{"formula": "MnP-type NiSi", "case": "biaxial ε∥ = -1%, (100) plane", "xc": "MS-PBEl", "electronic DOS in a window of about ±0.2 eV centered on the Fermi energy [states/eV per atom]": 0.228, "strain energy per atom [meV per atom]": 2.342, "mean biaxial stress (tension positive) [GPa]": -3.264}